r2SCAN+rVV10 run on clean m-ZrO₂(-111), N atom (bonded to 2 C and Ta, and to Zr of the surface; one of 2 alike) of intact adsorbed Ta(NMe2)5, coverage 0.75 per nm² (remark: partly dissociated, with a bond stretched by over 18%) finished: N-C bond distance = 1.48 Å, N-Ta bond distance = 2.45 Å, adsorbate–surface N–Zr bond length = 2.36 Å, Δz above the uppermost heavy atom of the adsorbate-free surface = 1.3 Å